DFT results

Q: What does SG4 give for La5P4S (C2/m, monoclinic)?
A: The average DOS within approximately ±0.4 eV of the Fermi level is 0.240 states/eV per atom.

Q: What does r2SCAN+SOC give for Ta8Nb2C7S (Cc, monoclinic) (two solute atoms far from each other)?
A: The average DOS within approximately ±0.4 eV of the Fermi level is 0.343 states/eV per atom.

Q: What does r2SCAN give for the neutral point defect In_i in BaMg4In8 (C2/m, monoclinic) (periodic cell with 26 atoms) (remark: doubtful)?
A: The average DOS within approximately ±0.4 eV of the Fermi level is 0.371 states/eV per atom.

Q: What does PBEsol give for Y4GeBi2Te (P2/m, monoclinic)?
A: The average DOS within approximately ±0.4 eV of the Fermi level is 0.236 states/eV per atom.

Q: What does r2SCAN give for the point defect Gd_Th in ThRh4B4 (P42/nmc, tetragonal) (1/4 substitution)?
A: The average DOS within approximately ±0.4 eV of the Fermi level is 0.397 states/eV per atom, the spin polarization near the Fermi level is -0.28 %, the total spin magnetic moment of the cell is 7.079 Bohr magnetons and the maximum spin magnetic moment on a single atom is 7.064 Bohr magnetons.

Q: What does LAK give for the point defect Ga_Au in Rh2AuIn (P4/mmm, tetragonal) (12.5% Ga doping)?
A: The average DOS within approximately ±0.4 eV of the Fermi level is 0.748 states/eV per atom.

Task: estimate the r2SCAN result for a neutral Zn-on-Ga antisite in SrZn3Ga2 (P6/mmm) (36-atom cell).
Answer: average DOS within approximately ±0.4 eV of the Fermi level 0.296 states/eV per atom

Task: estimate the PBEsol result for the neutral point defect V_Ru (site 3 of 3) in Sc4Ru3Pd (P4/mmm, tetragonal) (periodic cell with 32 atoms).
Answer: average DOS within approximately ±0.4 eV of the Fermi level 0.527 states/eV per atom